Calculated properties

Calculations on a (112̄0)-oriented surface of delafossite CuScO₂ (#166) (film thickness 6.4 Å) with HISS yield an E_vac − E_CBM of 1.38 eV.
Calculations on the (100) surface of K2SnBr4 (C2/m) (6.2 Å film) with N12 yield an E_vac − E_CBM of 2.06 eV.
With r2SCAN meta-GGA, we obtain for a (010)-oriented surface of lanthanum yttrium oxide (LaYO₄) (#8) (film thickness 4.0 Å) an E_vac − E_CBM of 0.94 eV.
With DFT-LDA, we obtain for a 2D sheet of SbSe₂ (#12) (4 layers thick) an E_vac − E_CBM of 4.16 eV.
With GGA-PBEsol, we obtain for the (100) surface of BaYb2NiO5 (Immm) (7.4 Å film) (remark: doubtful: the cells may be in different spin or electronic states, so their differences needn't come from the stated change; 4f levels left out) an E_vac − E_CBM of 2.85 eV.
Calculations on a (100)-oriented surface of rubidium potassium fluoride (Rb₄KF₅) (#139) (film thickness 3.9 Å) with HSE06 hybrid DFT yield an E_vac − E_CBM of 0.71 eV.
Calculations on Fe_Cu in a sheet of copper chromium sulfide (Cu₂CrS₄) (1/8 substitution) with GGA-PBEsol yield an E_vac − E_CBM of 5.16 eV.
Calculations on neutral Se_Sn (next to 4 S and 2 Se) in a sheet of Sn₃S₂Se₄ (27 atoms per supercell) with DFT-LDA yield an E_vac − E_CBM of 5.27 eV.
Calculations on a sheet of W2SeTe3 (Cm) (2 layers) with r2SCAN+rVV10 (remark: doubtful) yield an E_vac − E_CBM of 3.56 eV.
With r2SCAN meta-GGA, we obtain for the (010) surface of AgZnGaTe3 (Cm) (10.8 Å film) an E_vac − E_CBM of 3.70 eV.
Calculations on a (101̄1)-oriented surface of Ac₂S₂Te (#164) (film thickness 11.1 Å) with GGA-PBEsol yield an E_vac − E_CBM of 1.68 eV.
Calculations on a (010)-oriented surface of calcium cadmium arsenide (Ca₂CdAs₂) (#36) (film thickness 16.2 Å) with GGA-PBEsol yield an E_vac − E_CBM of 2.67 eV.
With HSE06 hybrid DFT, we obtain for a (110)-oriented surface of SrAuBi intermetallic (#216) (film thickness 12.5 Å) an E_vac − E_CBM of 3.30 eV.
Calculations on the (010) surface of CdHgSe2 (Cm) (10.8 Å film) with rev-vdW-DF2 yield an E_vac − E_CBM of 4.72 eV.
With vdW-DF3-opt1, we obtain for a (001)-cut slab of magnesium cadmium oxide (MgCd₄O₅) (~9 Å thick) an E_vac − E_CBM of 4.85 eV.
With r2SCAN+rVV10, we obtain for the (11-20) surface of InAl2NAs2 (P3m1) (5.8 Å film) an E_vac − E_CBM of 4.38 eV.
Calculations on a (001)-oriented surface of RhSbS (#198) (film thickness 9.0 Å) with sX-LDA yield an E_vac − E_CBM of 4.92 eV.
With DFT-LDA, we obtain for a (100)-oriented surface of potassium tin hydride (KSnH) (#40) (film thickness 9.3 Å) an E_vac − E_CBM of 3.00 eV.
With HSE06+D3, we obtain for a 2D sheet of cadmium zinc selenide (CdZn₂Se₃) (#11) (2 layers thick) an E_vac − E_CBM of 3.72 eV.
With r2SCAN+rVV10, we obtain for the (101) surface of Rb2ZrCl4Br2 (I4/m) (17.9 Å film) an E_vac − E_CBM of 3.32 eV.
With HSE06 hybrid DFT, we obtain for the (001) surface of SrNiO3 (Pnma) (10.7 Å film) (remark: doubtful) an E_vac − E_CBM of 6.37 eV.
With HSE06 hybrid DFT, we obtain for a (100)-oriented surface of β-GaAgO₂ (film thickness 8.2 Å) an E_vac − E_CBM of 4.55 eV.
With r2SCAN meta-GGA, we obtain for the (010) surface of Cu2CdGeSeTe3 (Cm) (4.3 Å film) an E_vac − E_CBM of 4.21 eV.
Calculations on a (001)-oriented surface of Pb₂SO₄F₂ (#15) (film thickness 4.1 Å) with HSE06 hybrid DFT yield an E_vac − E_CBM of 1.47 eV.